Calculated properties

TaV3Co4Ge4 (Pm, #6) was studied in r²SCAN, where its mean distance from the Ta site to its 15 nearest neighbours equals 2.846 Å.